Computed values

Task: estimate the r2SCAN+rVV10 result for the reaction Sn-O + H2O → Sn-OH + H-O of one molecule with one Sn-O bond in non-crystalline ZnSnO₃ (for one 2.02 Å bond chosen for a low-energy transition state, attacked Sn bonded to 5 O, leaving O bonded to 1 Zn and 2 Sn at 117° and 141° to that bond) (remark: this method missed its lab check on reaction energies; a learned potential made the glass; other bonds change too; the search is unsure in glasses with a metal; the energy may include a settling of the glass).
Answer: ΔrE relative to the infinitely separated molecule and glass, negative if exoergic -0.07 eV

Task: estimate the rev-vdW-DF2 result for NH3 adsorbed on Si-terminated TaSi2(10-12) precovered with 7.9 N per nm² (1.53 nm² cell) (remark: the surface itself rearranges; the search may have missed a lower arrangement of the layer; may include a further rebuilding of the surface).
Answer: minimum adsorbate–surface N–Si distance 1.89 angstrom and r_max(N–H), adsorbate-internal bonds 1.09 angstrom

Task: estimate the HSE06-D3//r2SCAN+rVV10 result for SiF4 adsorbed on bare In0.5Ga0.5As(110) (coverage 0.69 per nm², intact) (remark: the same calculation in r2SCAN+rVV10 missed its lab check; the alloy is an ordered stand-in).
Answer: E_ads (negative for stable adsorption) -0.43 eV

Task: estimate the rev-vdW-DF2//r2SCAN+rVV10 result for a neutral Sb atom on Ge's site in clean Ge(111)-(2×2) with adatoms (periodic surface cell, 1.66 nm²) (remark: r2SCAN+rVV10 missed its lab check).
Answer: E_seg from the 6th atomic layer to the adatom site, negative = favorable -0.97 eV, ΔE_seg from atomic layer 6 to an adatom-capped site of atomic layer 1 (top layer = 1), negative if favourable -0.82 eV, E_seg(L6→L1, threefold), negative for favourable segregation -0.96 eV and E(layer 3) − E(layer 6) -0.28 eV

Q: What does r2SCAN+rVV10 give for a bilayer of GaSe-type GaInS2 (S-In-Ga-S from the bottom) on GaSe-type GaInS2 (S-Ga-In-S from the bottom) with its upper layer shifted 5/6 of the cell's long diagonal from AbbA AccA stacking (sites lettered from the bottom, anions in capitals, AbbA BaaB is at 1/3) (remark: not checked against measurements)?
A: The energy relative to AbbA BaaB stacking is 45.29 meV per unit cell and the spacing of the atomic planes bounding the van der Waals gap is 3.447 angstrom.

Q: What does r2SCAN+rVV10 give for zincblende GaN with 16.7% Cr cation substitution (σ = 0, single SQS configuration, Ga₄₀Cr₈N₄₈) (remark: not checked against measurements; a structure has almost no gap, so the k-mesh may be too coarse)?
A: The E − Ewz is -1.2 meV per formula unit.

Task: estimate the r2SCAN+rVV10 result for 3-atom Al nanocluster on bare Si-Co-Si-terminated CoSi₂(111) (best structure from the search, no reaction with the substrate) (remark: this method missed its lab check).
Answer: Eb = [n E_adatom/slab − E_cluster/slab − (n − 1) E_slab]/n -0.61 eV, dissociation energy for loss of one atom as an isolated adatom -0.31 eV, formation energy per atom with respect to bulk metal -0.42 eV and energy released per atom on forming the adsorbed cluster from free gas-phase atoms (positive if exothermic) 4.16 eV

Q: What does HSE06 on r2SCAN geometries give for an O atom (bonded to 2 Ga and 1 Zn; 3.73 Å from the defect) at an O vacancy with one H 2.2 Å away (charge -1; as H on metal; the missing O was bonded to 2 Ga and 1 Zn; the metals nearest to the vacant site are Ga at 1.2 Å, Zn at 1.9 Å, Ga at 2.4 Å, Ga at 2.7 Å and Zn at 3.1 Å) in Ga-Zn-O in the amorphous phase (Ga:Zn at. ratio 2:1) (remark: such values missed their lab check; a learned potential made the glass; metals trap two of the electrons)?
A: The ¹⁷O QCC (C_Q) is 5.14 MHz.

Q: What does r2SCAN on HSE06 geometries give for Mn on Ge's site in rutile GeO2 in P42/mnm (charge -1, spin 2, about D2h symmetry, nucleus: O with 2 Ge at 1.81 Å and 1 Mn at 2.04 Å, 2.04 Å from the atom with the most spin, mean of 2 alike)?
A: The CQ(¹⁷O) is 6.60 MHz and the net spin within the atom's Voronoi cell is 0.067 electrons.

Task: estimate the HSE06 ΔSCF on r2SCAN geometries result for a sulfur substitutional on carbon neighboring a vanadium substitutional on silicon in 4H-silicon carbide (4H polytype, charge +3, on the C site with 4 Si at 1.89 Å and the Si site with 4 C at 1.88 to 1.89 Å, atom: C with 3 Si at 1.89 to 1.92 Å and 1 V at 1.90 Å, 1.9 Å from the defect) (remark: such values missed their lab check).
Answer: C 1s core-level shift relative to the same site in the perfect crystal 1.27 eV and C 1s XPS chemical shift vs. the mean of all carbon sites in the defect-free crystal 1.25 eV

Q: What does ωB97M-V//ωB97X-D3(BJ) give for the gas-phase dissociation TaCl3(OiPr)2⁺ → TaCl2(OiPr)2 + Cl⁺ (remark: not checked against measurements)?
A: The 0 K dissociation energy is 7.96 eV.

Task: estimate the HSE06 result for an In atom (bonded to 3 O at 2.04 to 2.13 Å and 1 N at 2.31 Å; bonded to the added N; 5.9 Å into the amorphous InGa3Zn2O8 from the other interface) at an O vacancy with added N (charge +1; 6.7 Å into the amorphous InGa3Zn2O8 from the interface) in a stack of amorphous HfO₂ film on amorphous InGa₃Zn₂O₈ (remark: one small model of the interface; includes a wider rearrangement of the stack).
Answer: net charge on In from ground-state IAO population analysis 1.20 e

Task: estimate the DD-PBE0 on HSE06 geometries result for N on O's site next to N on O's site in monoclinic ZrO2 in P21/c (charge +2, spin 1, on the O site with 3 Zr at a mean 2.09 Å and the O site with 3 Zr at a mean 2.09 Å, about C1 symmetry, nucleus: Zr with 5 O at 2.03 to 2.17 Å and 2 N at 2.23 to 2.38 Å, 2.23 Å from the atom with the most spin) (remark: the ground state is unsure; the isotropic part lacks core polarization).
Answer: axial hyperfine parameter b of ⁹¹Zr (defined by A∥ = a + 2b) -5.06 MHz

Task: estimate the PW6B95-D3(BJ)//ωB97X-D3(BJ) result for the gas-phase protolysis Ru(C2H5)Cp(CO)2 + CH3CH2OH → Ru(CH3CH2O)Cp(CO)2 + C2H6 (remark: the same calculation in ωB97M-V missed its lab check on activation energies).
Answer: Δ‡H at 298 K (singlet PES, referenced to separated reactants) 203.4 kJ/mol

Task: estimate the r2SCAN result for an In atom (bonded to 6 O; 3.76 Å from the defect) at interstitial H (charge +1; as a hydroxyl; nearest metals Ga at 2.5 Å, In at 2.7 Å, In at 2.7 Å, Ga at 2.8 Å and In at 3.1 Å) in In-Ga-O in the amorphous phase (In:Ga at. ratio 1:1) (remark: such values missed their lab check, which had only other elements; a learned potential made the glass).
Answer: ¹¹⁵In C_Q 290 MHz and EFG asymmetry parameter η 0.11

Q: What does r2SCAN+rVV10 give for the reaction In(CH3)3(g) → In(CH3)2* + CH3* (dissociative adsorption) at two neighbouring rebonded atoms at a step's foot (bare Si and bare Si) on Si(001)-(2×1) with SB steps having rebonded edges and H passivation away from the reaction site (periodic surface cell, 4.73 nm²)?
A: The r(In-Si), bond formed, in the product geometry is 2.59 angstrom and the r(C-Si), bond formed, in the product geometry is 1.89 angstrom.

Task: estimate the PBEsol with a finer k-mesh on r2SCAN+rVV10 geometries result for a tetragonal PbTiO₃(001) thin film (space group P4mm) with silver (001) top and bottom electrodes shorted together (16 cation planes thick, ending in TiO₂ below and PbO above, fcc Ag strained to fit the film, abrupt single-domain model, polarized toward the top interface) (remark: the same calculation in HSE06 missed its lab check; the electrode is strained by up to 5.0%; sensitive to the k-mesh; a band edge is near the Fermi level in r2SCAN+rVV10, so carriers may spill into the film).
Answer: Schottky barrier for electrons ΦBn (P away from the contact) 1.08 eV, electron Schottky barrier height with polarization pointing toward the interface 0.15 eV, hole Schottky barrier height with polarization pointing away from the interface 0.57 eV and hole Schottky barrier height with polarization pointing toward the interface 1.50 eV

Task: estimate the PBEsol result for a single Pt adatom on 3% biaxially tensile-strained Cu(100) (remark: the same calculation in r2SCAN+rVV10 missed its lab check on metal adatoms).
Answer: adsorption energy referenced to the isolated gas-phase atom (negative if bound) -5.685 eV

Q: What does PBE0-D3(BJ)//ωB97X-D3(BJ) give for the gas-phase protolysis Pt(OH)Cl(CO)2 + H2O → Pt(OH)2(CO)2 + HCl (remark: the same calculation in ωB97M-V missed its lab check on transition metals' reaction enthalpies)?
A: The ΔH of reaction at 298 K is 88.2 kJ/mol.

Task: estimate the spin-polarized r2SCAN+rVV10 on geometries relaxed without spin result for a polar Pca2_1 Hf₀.₅Zr₀.₅O₂(001) slab between the Ti faces of two TiN(111) electrodes shorted together (8 cation planes thick, ordered alloy, rock-salt TiN strained to fit the film, abrupt single-domain model, polarization counted from cubic fluorite, with 1/2 O added and 1/2 H added for each outermost cation at its top interface, polarized away from the top interface) (remark: not checked against measurements; the film became distorted at an interface; the reference film became distorted at an interface; includes any change in the interface's reconstruction).
Answer: ΔEOH relative to the stoichiometric interface, O₂ and H₂ references at 0 K, uncorrected -5.99 eV per OH added

Q: What does r2SCAN ΔSCF on HSE06 geometries give for a Si atom (bonded to 1 Si at 2.36 Å and 2 Ge at 2.39 to 2.56 Å; 2.0 Å from the defect's centre; 3.5 Å into the Si0.5Ge0.5 from the interface) at a Ge vacancy (charge 0; 2.1 Å into the Si0.5Ge0.5 from the interface) in a stack of coherent Si₀.₅Ge₀.₅/Si(001) heterostructure with Si₀.₅Ge₀.₅ strained to the substrate (remark: atoms' shifts narrowly missed their lab check; one small model of the interface; the frozen core made Si's shifts 12% too large in test molecules)?
A: The Si 2p core-level shift relative to the mean binding energy inside defect-free Si₀.₅Ge₀.₅ is 0.01 eV.

Q: What does transition-state theory on r2SCAN+rVV10 with PBEsol's prefactor give for a single iridium adatom at a close-packed step of Ta(110) (remark: this method missed its lab check on barriers; the program warned about an electronic state; the slab's magnetism may be an artefact)?
A: The jump rate per path over the step edge to the lower terrace at 25 °C is 4.8e-20 s⁻¹, the jump rate per path over the step edge to the lower terrace at 100 °C is 1e-13 s⁻¹, the jump rate per path over the step edge to the lower terrace at 250 °C is 1.6e-06 s⁻¹ and the jump rate per path over the step edge to the lower terrace at 400 °C is 0.016 s⁻¹.

Q: What does harmonic transition-state theory on r2SCAN+rVV10//rev-vdW-DF2 give for the decomposition of chemisorbed or physisorbed SiF₃N(CH₃)₂ to surface-bound SiF₂N(CH₃)₂ and F on Si/Ti-terminated Ti₅Si₃(0001) (remark: the same calculation in rev-vdW-DF2 missed its lab check on barriers; run without spin, with rev-vdW-DF2's change with spin added; the program warned about an electronic state; the barrier may be too low, as DFT didn't follow the whole path)?
A: The log10 k_fwd (s⁻¹) at 200 °C is 11.2, the log10 k_fwd (s⁻¹) at 300 °C is 11.5, the log10 k_fwd (s⁻¹) at 400 °C is 11.7, the 300 °C reverse rate constant per site at unit coverages, log10(k/s⁻¹) is -1.8 and the log₁₀ of the surface reaction probability per collision from the gas phase at 300 °C is 0.0.

Q: What does r2SCAN give for F_O in a-InGaZnO₄ (cooling rate 3 K/ps) (Ga–O bond distances of 1.89, 1.89 and 1.92 Å at this oxygen site before the defect is introduced) (remark: a learned potential made the glass; not checked against measurements; one site in one model; one of its charges may have a lower form; in a larger cell the conduction band may take its electrons; includes a lasting rearrangement of the glass)?
A: The (+1/-1) thermodynamic transition level below the conduction band edge is -1.01 eV.

Q: What does r2SCAN+rVV10 give for Hf₀.₅Zr₀.₅O₂:(Mg,W) in the polar Pca2₁ phase, on 3.12% and 3.12% of cation sites respectively (zero stress, single Hf₁₅Zr₁₅MgWO₆₄ SQS cell, homogeneous polarization switching with polar and spacer layers interchanged) (remark: this method missed its lab check; another path to the same state is lower; real films switch at far lower fields)?
A: The intrinsic Ec from the steepest slope of the path (forward) is 12.5 MV/cm and the intrinsic Ec from the steepest slope of the path (backward) is 13.2 MV/cm.

Q: What does harmonic transition-state theory on RPBE//rev-vdW-DF2 give for SiClN(CH₃)₂* → SiN(CH₃)₂* + Cl* on the Sc/Si-terminated ScSi(010) surface (lattice constants c < a < b) (remark: the saddle is mainly another motion than the bond's breaking)?
A: The log10 k_fwd (s⁻¹) at 200 °C is 12.0, the log10 k_fwd (s⁻¹) at 300 °C is 12.0, the log10 k_fwd (s⁻¹) at 400 °C is 12.0 and the 300 °C reverse rate constant per site at unit coverages, log10(k/s⁻¹) is -1.8.

Task: estimate the HSE06 result for the point defect Cr(Ti) in antiferrodistortive strontium titanate (net magnetization 2 μB (q = 0), 3 μB (q = -1)) (remark: the carrier changes its orbital on the way; depends on the cell's size; may include a distortion of the host itself; such barriers missed their lab check, and real ones can be far lower).
Answer: classical activation energy for electron capture at charge 0, from the CC diagram 0.15 eV, Marcus barrier for electron capture in charge state 0 0.20 eV and Marcus activation energy for hole capture by the defect in charge state -1 0.01 eV

Q: What does r2SCAN give for 4H-SiC:Ti (P63mc, 1.56% of C sites, [Ti] = 7.6×10²⁰ cm⁻³) (neutral dopant in a periodic supercell, quasi-cubic site with 4 Si neighbors, undoped r2SCAN lattice parameters, Cs site symmetry, without SOC) (remark: not checked against measurements)?
A: The number of free carriers each dopant contributes to the host bands is 0.00.

Q: What does PBEsol on rescaled r2SCAN geometries give for an additional He atom in a-Ta₂N (no ZPVE, mean of per-cell values) (remark: not checked against measurements; a cell of the glass isn't fully settled; the settled glass's own saddles weren't calculated, which makes the barrier unsure; one hop may have a higher saddle; for H in metallic glasses such barriers are mostly above the measured ones; a learned potential made the glass)?
A: The permeation barrier per He atom with respect to He gas is 3.91 eV.

Q: What does ωB97X-D3(BJ) give for the gas-phase silylation Rh(Me-amd)(CO)2 + Si2H6 → Rh(SiH3)(CO)2 + SiH3N(C(CH3)(NCH3))(CH3) (Me-amd: N,N'-dimethylacetamidinate)?
A: The ΔSTS (298 K, 1 bar, singlet, step 1 of 2, vs. separated reactants) is -174.9 J/(mol K) and the zero-point part of the activation enthalpy with respect to the separated reactants in step 1 of the 2-step singlet mechanism is 5.8 kJ/mol.

Q: What does TASK on r2SCAN geometries give for R3m-phase InGaZnO₄ doped on the Zn site at V/(V + Zn) = 11.1 at.% (1.4×10²¹ V atoms/cm³) (Ga and Zn on separate crystal planes, periodically arranged neutral dopants, cell fixed to the undoped r2SCAN one, spin-orbit interaction omitted) (remark: the same calculation in HSE06 missed its lab check)?
A: The calculated doping-induced band gap change between the host-like band edges is 0.163 eV.

Task: estimate the PBEsol result for the band of the O-H stretch of OH bonded to Si (one mode per cell) at the reacting site after the step O-HfBr3* + NH3 → O-HfBr2(NH2)* + HBr (earlier: HfBr4 binds at O-H and loses Br as HBr) on α-cristobalite SiO2(101) with 4.9 single silanols per nm² (1.6 nm² cell) (remark: not checked against measurements; another conformer than in r2SCAN+rVV10; the product may have lower forms).
Answer: IIR per cell (E ⊥ surface) 1.4 km/mol